DFT results

W monomer on Ta(110) with a quarter of the first-layer atoms replaced by Zn by transition-state theory on r2SCAN+rVV10 (remark: not checked against measurements; the added element's arrangement is assumed; the prefactor is assumed, and may be tenfold off) → exchange rate per path with a surface atom at 25 °C 2e-06 s⁻¹, exchange rate per path with a surface atom at 100 °C 0.0093 s⁻¹, exchange rate per path with a surface atom at 250 °C 140 s⁻¹, exchange rate per path with a surface atom at 400 °C 29000 s⁻¹
Co monomer on Cu(111) with a quarter of the first-layer atoms replaced by Bi by transition-state theory on r2SCAN+rVV10 (remark: not checked against measurements; the added element's arrangement is assumed; the prefactor is assumed, and may be tenfold off) → exchange rate per path with a surface atom at 25 °C 0.20 s⁻¹, exchange rate per path with a surface atom at 100 °C 88 s⁻¹, exchange rate per path with a surface atom at 250 °C 89000 s⁻¹, exchange rate per path with a surface atom at 400 °C 4.1e+06 s⁻¹
a single Ge adatom on Ir(100) by transition-state theory on RPBE with r2SCAN+rVV10's prefactor (remark: the same calculation in r2SCAN+rVV10 missed its lab check on barriers; the prefactor is assumed, and may be tenfold off) → exchange rate per path with a surface atom at 25 °C 9.4e-11 s⁻¹, exchange rate per path with a surface atom at 100 °C 3.3e-06 s⁻¹, exchange rate per path with a surface atom at 250 °C 0.51 s⁻¹, exchange rate per path with a surface atom at 400 °C 390 s⁻¹
Co monomer on Al(111) with a quarter of the first-layer atoms replaced by Mn by transition-state theory on PBEsol (remark: not checked against measurements; the adatom is metastable, as it's lower once it enters or rearranges the surface; the adatom is partly embedded, or the surface buckles under it; functionals disagree on its spin; the added element's arrangement is assumed; the prefactor is assumed, and may be tenfold off; only a scale, as the barrier is under 3 kT) → exchange rate per path with a surface atom at 400 °C 1e+12 s⁻¹